With DFT-r2SCAN, we obtain for FeCoRhIr (Pmmm) a bulk modulus K of 233 GPa.

With DFT-r2SCAN, we obtain for CsMgH3 (R-3m) a bulk modulus K of 25 GPa.

With DFT-r2SCAN, we obtain for Pd5Ag2Bi (I4/mmm) a bulk modulus K of 141 GPa.

With DFT-r2SCAN, we obtain for LuCu2 (Imma) a bulk modulus K of 101 GPa.

With r2SCAN+rVV10, we obtain for C12H8O4Pb (C2/c) a bulk modulus K of 22 GPa.

Calculations on HfZrGa2 (Amm2) with DFT-r2SCAN yield a bulk modulus K of 128 GPa.

Calculations on TaCoRuGa (F-43m) with DFT-r2SCAN yield a bulk modulus K of 230 GPa.

With DFT-r2SCAN, we obtain for DyCoGa5 (P4/mmm) a bulk modulus K of 98 GPa.